PBEsol on HSE06 geometries gives a Sn_La center in hexagonal lanthana in P-3m1 (charge 0, spin 1/2, about C3v symmetry, nucleus: La with 7 O at 2.35 to 2.78 Å, 6.43 Å from the atom with the most spin) (remark: this charge is never the stable one) an atomic spin population (Voronoi partitioning) of 0.001 electrons.
r²SCAN on HSE06 geometries predicts that S_O-In_Hf in baddeleyite-type hafnia (charge 0, spin 1/2, on the O site with 3 Hf at a mean 2.08 Å, about C1 symmetry, nucleus: Hf with 6 O at 2.04 to 2.22 Å and 1 S at 2.84 Å, 2.84 Å from the atom with the most spin) (remark: this charge is never the stable one) has an atomic spin population (Voronoi partitioning) of 0.030 electrons.
r²SCAN on HSE06 geometries predicts that Mn_Ga-F_N in wurtzite gallium nitride in P63mc (charge +1, spin 5/2, about Cs symmetry, nucleus: Mn with 3 N at 2.02 to 2.03 Å and 1 F at 2.29 Å, part of the defect and with the most spin) has an atomic spin population (Voronoi partitioning) of 4.508 electrons.
PBEsol on HSE06 geometries gives a Sc_Si center in β-silicon nitride (charge 0, spin 1/2, about Cs symmetry, nucleus: Sc with 4 N at 1.97 to 2.06 Å, part of the defect, 2.06 Å from the atom with the most spin) an atomic spin population (Voronoi partitioning) of -0.004 electrons.
HSE06 gives a Pt_Zr center in monoclinic zirconium dioxide (charge +2, spin 1, about C1 symmetry, nucleus: Zr with 7 O at 2.05 to 2.28 Å, 3.72 Å from the atom with the most spin) (remark: a lower, rearranged state exists) an atomic spin population (Voronoi partitioning) of 0.001 electrons, a s-orbital spin population in the atom's PAW sphere of 0.002 electrons, a p contribution to the site's PAW-sphere spin magnetisation of 0.001 electrons and a d-projected spin magnetization within the atom's PAW sphere of -0.001 electrons.
HSE06 gives N_i-S_Si in diamond cubic silicon (charge 0, spin 1/2, about Cs symmetry, nucleus: Si with 4 Si at 2.36 to 2.37 Å, 5.91 Å from the atom with the most spin, mean of 2 alike) (remark: the cell is far too small for this state) an atomic spin population (Voronoi partitioning) of 0.010 electrons, a s-orbital spin population in the atom's PAW sphere of 0.002 electrons and a p contribution to the site's PAW-sphere spin magnetisation of 0.002 electrons.
r²SCAN on HSE06 geometries predicts that Cr on Al's site in α-Al2O3 in R-3c (charge +1, spin 1, about C1 symmetry, nucleus: Al with 6 O at 1.83 to 2.02 Å, 2.83 Å from the atom with the most spin) has an atomic spin population (Voronoi partitioning) of 0.001 electrons.
r²SCAN on HSE06 geometries predicts that C on Si's site next to vanadium (V, which isn't a vacancy) on Si's site in 4H-SiC in P63mc (4H polytype, charge 0, spin 1/2, on the quasi-cubic site of Si and the quasi-cubic site of Si, about C1 symmetry, nucleus: V with 4 C at 1.96 to 1.99 Å, part of the defect and with the most spin) has an atomic spin population (Voronoi partitioning) of 0.970 electrons.